- clean (101̄0) surface of GaN, surface Ga atom (bonded to 3 N, and to N of the adsorbate; level with the adsorbate-free surface's top heavy atom) beside intact adsorbed SiMe3(NMe2), at a coverage of 1.01/nm²: r2SCAN+rVV10 (remark: at best metastable, as a reacted form is lower) shortest Ga–N bond length 1.85 Å, length of the longest gallium–nitrogen bond 1.96 Å, length of the Ga-N bond to the adsorbed species 2.11 Å
- Au_3 cluster on a 1T-PtSe₂ monolayer, lowest-lying isomer found, unreacted with the support: r2SCAN+rVV10 (remark: this method missed its lab check) binding energy per atom relative to isolated adatoms (positive = bound) 0.74 eV, energy to remove one atom from the cluster as an isolated adatom 1.28 eV, formation energy per atom with respect to bulk metal 1.53 eV, mean adsorption energy per atom relative to free atoms (positive = exothermic) 2.29 eV
- amorphous indium gallium zinc oxide with an atomic ratio of In:Ga:Zn = 1:3:6, O atom (of a hydroxyl; neighbours Zn at 1.95 Å (which has 3 O), Zn at 2.00 Å (4 O), Zn at 2.22 Å (5 O); H at 0.976 Å; 0.98 Å from the defect) at interstitial H (charge -1; as a hydroxyl; nearest metals Zn at 2.4 Å, Ga at 2.4 Å, Zn at 2.5 Å, Zn at 2.6 Å and Ga at 2.6 Å): LAK on r2SCAN geometries (remark: such values missed their lab check; a learned potential made the glass; metals trap two of the electrons, and in HSE06 such forms are almost never as stable as charge +1; includes a lasting rearrangement of the glass) ¹⁷O QCC (C_Q) -6.00 MHz, η (EFG) 0.24
- low-density amorphous InGaZnO₄ (5.24 g/cm³), O atom (bonded to 2 Ga and 1 Zn; 3.86 Å from the defect) at an O vacancy (charge 0; the missing O was bonded to 2 Ga and 1 Zn; nearest metals Ga at 1.3 Å, Ga at 1.5 Å, Zn at 3.1 Å, Ga at 3.9 Å and In at 3.9 Å): DFT (r2SCAN) (remark: not checked against measurements; a learned potential made the glass; with the core hole its sign may differ) initial-state O 1s binding energy relative to the average for oxygen in the defect-free film 0.17 eV, initial-state oxygen 1s core-electron binding energy minus that of the same atom without the defect 0.01 eV
- H interstitial near the Al₂O₃/Al₀.₂₅Ga₀.₇₅N(0001) interface, 5.0 Å into the Al0.25Ga0.75N from interface 2, the N face, (000-1), of Al0.25Ga0.75N against Al2O3, bonded to 1 N at charge +1, bonded to 1 Al + 2 Ga at charge -1: DFT (r2SCAN) (remark: one site in one model; the same calculation in HSE06 missed its lab check) effective correlation energy U_eff at charge state 0 -1.66 eV
- tetragonal niobium trialuminide in I4/mmm, D0₂₂ structure, hydrostatic tension: DFT (r2SCAN) elastic strain energy per atom at an average linear strain of 12% 610.4 meV atom⁻¹, elastic strain energy per atom at an average linear strain of 14% 783.7 meV atom⁻¹, elastic strain energy per atom at an average linear strain of 16% 965.6 meV atom⁻¹, elastic strain energy per atom at an average linear strain of 18% 1153.1 meV atom⁻¹, elastic strain energy per atom at an average linear strain of 20% 1343.1 meV atom⁻¹
- Si₃H₈* dissociation into SiH₃SiHSiH₃* and H* on the Si-terminated (112) surface of tetragonal WSi₂ with 14.5 preadsorbed F atoms per nm², surface cell area 1.24 nm²: harmonic transition-state theory on r2SCAN+rVV10//rev-vdW-DF2 (remark: the same calculation in rev-vdW-DF2 missed its lab check on clean surfaces' barriers; the surface itself rearranges; the layer rearranges into a lower form than its reference; the layer has a lower arrangement that the search missed; counts from the reactant's rearranged layer; the top may be too high, as its layer is in a higher form than the reactant's; may include a further rebuilding of the surface) log10 k_fwd (s⁻¹) at 200 °C 6.1, log10 k_fwd (s⁻¹) at 300 °C 7.1, log10 k_fwd (s⁻¹) at 400 °C 7.8
- amorphous indium gallium zinc oxide with an atomic ratio of In:Ga:Zn = 1:4:1, Ga atom (bonded to 4 O; 3.79 Å from the defect) at an O vacancy holding two H (charge +2; as one H on metal and a hydroxyl; the missing O was bonded to 2 Ga and 1 Zn; nearest metals Ga at 1.9 Å, Ga at 2.2 Å, Zn at 2.6 Å, Ga at 3.0 Å and Ga at 3.6 Å): DFT (r2SCAN) (remark: not checked against measurements; a learned potential made the glass; without the cell's charged background, about 0.2 eV higher per unit of positive charge; with the core hole its sign may differ) initial-state Ga 1s binding energy relative to the average for gallium in the defect-free film 0.05 eV, initial-state gallium 1s core-electron binding energy minus that of the same atom without the defect 0.07 eV
- H₂O₂* decomposition to OOH* + H* over Rh(111) in the presence of coadsorbed ethylcyclopentadienyl (EtCp) at 1.9 nm⁻², surface cell area 1.57 nm²: rev-vdW-DF2 (remark: this method missed its lab check on clean surfaces' barriers; a reactant or product has no intact minimum) intrinsic activation energy of the surface step, from the adsorbed reactant 0.50 eV
- a-In-Ga-O (cation ratio In:Ga = 3:1), In atom (bonded to 6 O; 3.94 Å from the defect) at two interstitial H from a split H2 (charge 0; as one H on metal and a hydroxyl; the metals nearest to either H are In at 1.9 Å, In at 2.4 Å, Ga at 2.4 Å, In at 2.5 Å and In at 2.9 Å): DFT (r2SCAN) (remark: not checked against measurements; a learned potential made the glass; with the core hole its sign may differ) initial-state In 1s binding energy relative to the average for indium in the defect-free film -0.09 eV, initial-state indium 1s core-electron binding energy minus that of the same atom without the defect 0.06 eV
- cubic cobalt metal in Fm3̄m, B-steps, running along a close-packed direction with triangular microfacets, on the (111) surface, non-reconstructed (221) vicinal slab, 1 ML step height, 7.1 Å terrace width: DFT-PBEsol decrease in step formation energy per step period upon structural relaxation 34 meV, excess broken bonds over the flat terrace per repeat unit of the step edge (bond length ≤ 2.94 Å) 2, periodicity L along the step direction 2.45 Å, h_step 2.00 Å
- beta-Si₃N₄ (101̄0) (clean surface), O atom (bonded to O, and to Si of the surface; one of 2 alike) of intact adsorbed O3, at a coverage of 0.76/nm²: r2SCAN on r2SCAN+rVV10 geometries (remark: a bond of the surface opens) O Bader charge (ground state) -0.78 e
- rhombohedral perovskite lanthanum aluminium oxide, Cu_Al, total spin moment of 0 μB in the +2 charge state and 1 μB in the +1 charge state: DD-r2SCAN (remark: the spin is unsure) ΔQ (+2/+1) 1.57 amu^½ Å, largest single-atom relaxation between charge states +2 and +1 0.12 Å
- cubic gold in Fm3̄m, free-standing [110] NW (diameter 2.05 nm), 55 atoms per period: DFT (r2SCAN) (remark: this method missed its lab check on elements' work functions) WF 5.08 eV
- gas-phase dissociative ionization e⁻ + AlMe2(hmds) → AlMe2⁺ + hmds + 2 e⁻, hmds: bis(trimethylsilyl)amido: B2GP-PLYP-D3(BJ)//ωB97X-D3(BJ) (remark: not checked against measurements) thermochemical reaction threshold ΔE(0 K) 11.05 eV
- gaseous Ir(CH3C(O)CHC(CH2)O)(acac)2, acac: acetylacetonate: ωB97M-V//ωB97X-D3(BJ) ground-state spin multiplicity 2